Simulation summary

We ran transition-state theory on ωB97M-V//r2SCAN+rVV10 on the reaction O-H* + Ru(EtCp)2 → O-Ru(EtCp)* + EtCpH (Ru(EtCp)2 = bis(ethylcyclopentadienyl)ruthenium) at a full inhibitor layer of (3-aminopropyl)triethoxysilane (bound by APTES + H* → SiC7H18NO2* + C2H6O; 1.4 per nm²) on amorphous SiO2 with 4.1×10¹⁴ OH/cm² (1.45 nm² periodic slab, gas held at 10 Pa) (remark: not checked against measurements; an unconfirmed saddle; one patch of a glass that a learned potential made; the slab has a lower form; with estimated vibrations) and found that its Arrhenius activation energy of the reaction from the adsorbed state (250 °C) is 2.94 eV, its log10 of the rate constant of the reaction from the adsorbed state in s⁻¹ (250 °C) is -17.2, its log10 of the reverse rate constant in s⁻¹ (250 °C) is 5.7 and its log10 of the reaction probability per collision (250 °C) is -27.0.